crystal; system; method; remark; ¹⁷O quadrupole coupling C_Q (eQV_zz/h) [MHz]; quadrupolar asymmetry parameter η_Q
a-InGaZnO4 (low density, 4.75 g/cc); "O atom (bonded to 2 In and 1 Ga; to 2 In, 1 Ga and 1 Zn without the defect; 3.26 Å from the defect) at interstitial H (charge -1; as a hydroxyl; nearest metals Zn at 2.3 Å, Ga at 2.3 Å, In at 2.6 Å, In at 2.8 Å and In at 2.8 Å)"; DFT (r2SCAN); "such values missed their lab check; a learned potential made the glass; it may ionize in a larger cell; metals trap two of the electrons, and in HSE06 such forms are almost never as stable as charge +1; includes a lasting rearrangement of the glass; the sign means little, as η is near 1"; -4.58; 0.90